DFT results

Within HSE06 hybrid DFT, a neutral silicon vacancy defect (Vac(Si)) (site 2 of 3) in CoPt3Si4Zr2 in P-4m2, No. 115 (40-atom cell, from the pure elements) (remark: doubtful: it includes the strain energy of another functional's geometry) is found to have a defect formation energy of 2.16 eV.
A neutral titanium vacancy defect (Vac(Ti)) in K2N4TiW in I-4, No. 82 (40-atom cell, from the pure elements) was studied in PET-OMat-S (machine-learned potential), where its defect formation energy equals 10.93 eV.
Within DFT-LDA, a neutral antimony vacancy defect (Vac(Sb)) (site 3 of 5) in AlGa5PSb5 in P1, No. 1 (24-atom cell, from the pure elements) (remark: doubtful: it includes the strain energy of another functional's geometry) is found to have a defect formation energy of 2.58 eV.
Within r2SCAN meta-GGA, a neutral Cu-on-Pt antisite (site 1 of 4) in Y3Pt8Cu in Cm (36-atom cell, from the pure elements) (remark: doubtful: it includes the strain energy of another functional's geometry) is found to have a defect formation energy of 0.47 eV.
Within DFT (PBEsol), a neutral Cu-on-Ni antisite in NiCu in P63/mmc (36-atom cell, Cu-rich) is found to have a defect formation energy of 0.00 eV.
Within HSE06 hybrid DFT, a neutral Si vacancy (6-fold site) in Sc3Si5 in P1 (32-atom cell, Si-rich) (remark: doubtful: it includes the strain energy of another functional's geometry) is found to have a defect formation energy of 1.11 eV.
A neutral indium vacancy defect (Vac(In)) (site 5 of 6) in In3NPSb in Cm, No. 8 (36-atom cell, from the pure elements) was studied in r2SCAN+D3(BJ), where its defect formation energy equals 2.93 eV.
Within HSE06 hybrid DFT, a neutral zirconium vacancy defect (Vac(Zr)) (site 1 of 3) in CO3Zr8 in C2/m, No. 12 (36-atom cell, from the pure elements) (remark: doubtful: it includes the strain energy of another functional's geometry) is found to have a defect formation energy of 3.78 eV.